DFT results

| Formula | Symmetry | Functional | Formation energy [eV atom⁻¹] | expt. |
|---|---|---|---|---|
| Sr6Sn2NH | Fm-3m, no. 225 | PBE | -0.67 | - |
| Zr2Ni2InSb | I-42d, no. 122 | PBE | -0.63 | - |
| EuAu2Si2 | I4/mmm | PBE | -0.57 | - |
| PdAg | Fd-3m | r2SCAN | -0.07 | - |
| LaMn12B6 | C2/m, no. 12 | r2SCAN | -0.22 | - |
| Fr2RbCdF5 | P4/mmm, no. 123 | r2SCAN | -2.73 | - |
| ThRu4Sb12 | Im-3, no. 204 | r2SCAN | -0.38 | - |
| NaZn2GaSe4 | R-3m | r²SCAN+rVV10 | -0.84 | - |
| ordered InTe0.5S0.5 | R3m, no. 160 | r²SCAN+rVV10 | -0.53 | - |
| cubic elpasolite Cs2NaLaBr6 | Fm-3m, no. 225 | r2SCAN | -2.12 | - |
| Mn7Al2 | P42/mnm, no. 136 | r2SCAN | -0.13 | - |
| Ag3PSe4 | I-42m, no. 121 | r²SCAN+rVV10 | -0.11 | - |
| NaCr2H5 | I4mm, no. 107 | r2SCAN | 0.26 | - |
| Zn2TlSb2 | I4/mmm | r2SCAN | -0.04 | - |
| NiAl2O4 | Imma, no. 74 | r²SCAN+U | -2.73 | NiAl2O4 (Fd-3m): formation enthalpy -1915.9 kJ/mol, or -2.8367 eV/atom (298 K) |
| Y2O2Se | I4/mmm, no. 139 | r²SCANh | -3.41 | - |
| TaNF | P21/c, no. 14 | r2SCAN | -1.98 | - |
| MnPd3O4 | Cmmm, no. 65 | r²SCAN+U | -0.96 | - |
| AgFe3O6 | R3, no. 146 | r²SCAN+U | -1.25 | - |
| K2TiP2 | I-42d, no. 122 | r2SCAN | -0.70 | - |
| TaVW4Ga2 | P-4m2, no. 115 | r2SCAN | -0.08 | - |
| V3Tc2F15 | P1, no. 1 | r²SCAN+U | -2.79 | - |
| ReTcCl8 | Pc, no. 7 | r²SCAN+rVV10 | -0.96 | - |
| InNbF6 | R-3, no. 148 | r2SCAN | -3.00 | - |